Computed values

| crystal | space group | case | theory | remark | E_form [eV per atom] |
|---|---|---|---|---|---|
| ordered Ba0.5Sr0.5NiO3 | #187 | - | r2SCAN | - | -1.94 |
| V9Ir intermetallic | #12 | - | MACE-MPA-0 (machine-learned potential) | - | -0.22 |
| RuNiCu intermetallic | #44 | - | PBEsol | - | 0.24 |
| silver indium sulfide AgInS2 | #31 | - | BEEF-vdW | doubtful: it includes the strain energy of another functional's geometry | -0.40 |
| tantalum molybdenum sulfide TaMo2S6 | #8 | 2D sheet, thickness 1 layer | r²SCAN+D3(BJ) | - | -1.04 |
| FrCdP | P4/nmm | - | PET-MAD-S 1.6 (machine-learned potential) | - | -0.43 |
| MoPt2SeS4Te | P1 | - | r2SCAN | doubtful: it includes the strain energy of another functional's geometry | -0.39 |
| Sn3S4Se2 | C2/m | sheet, 1 layer | SevenNet-l3i5+D3(BJ) (machine-learned potential) | - | -0.40 |
| AuC2SV4 | #187 | - | r²SCAN-L | doubtful: it includes the strain energy of another functional's geometry | -0.63 |
| S2Sb3ScSe4 | #6 | - | rev-vdW-DF2 | - | -0.65 |
| palladium platinum nickel boride PdPtNi6B4 | #38 | - | TPSS | doubtful: it includes the strain energy of another functional's geometry | -0.22 |
| Ti3Ni2Si4 | C2/m | - | HSE06 | doubtful: it includes the strain energy of another functional's geometry | -0.74 |